Calculated properties

formula, space group, system, theory, result
Mn2CuAs2O8, #2, "(001) slab, d_slab = 6.2 Å", DFT (PBEsol), magnetic moment per atom 0.69 μB per atom
gallium aluminum nitride (GaAlN2), #29, "(100) slab, d_slab = 13.6 Å", TPSS, ionization potential 5.58 eV
intermetallic Zr3Ni, #63, -, HSE06 hybrid DFT, N(E) within ~0.4 eV of EF 0.820 states/eV per atom
Ca2La3Sn3, P63/mcm, "neutral H interstitial, 32-atom cell", r²SCAN+rVV10, N(E) within ~0.4 eV of EF 0.393 states/eV per atom